Simulation summary

1. Li2TaNbO6 [C2]: WC (remark: doubtful) hole effective mass (harmonic mean over directions) 1.462 m0
2. Sb2WO6 [Aea2], +1.5% isotropic strain within the (010) plane: PBEsol (remark: doubtful) hole effective mass (harmonic mean over directions) 1.941 m0